Simulation summary

SrPd2As2 (I4/mmm) / DFT (LDA) / calculated band gap: 0.00 eV; vs lab value: band gap = 0 eV (ThCr2Si2 type, collapsed tetragonal, a metal, no gap)